Computed values

When a Ga atom (bonded to 4 O; 3.65 Å from the defect) at an O vacancy (charge 0; the missing O was bonded to 2 Ga and 1 Zn; nearest metals Zn at 1.4 Å, Ga at 1.7 Å, Ga at 2.8 Å, Ga at 3.6 Å and In at 3.7 Å) in amorphous InGaZnO4 of low density (5.24 g/cm³) is calculated with HSE06 on r2SCAN geometries (remark: such values missed their lab check; a learned potential made the glass), the quadrupole coupling C_Q of ⁷¹Ga is 15.7 MHz.